Computed values

Formula & Space group & Theory & Phonon thermal conductivity κph at 300 K in the best heat-conducting direction, calculated with HSE06 [W/mK] \\
\hline
BaMg3O12TlV3 & Imma & HSE06 hybrid DFT & 1.63 \\
BaLaY3Si3O13 & P-1 & HSE06 hybrid DFT & 2.02 \\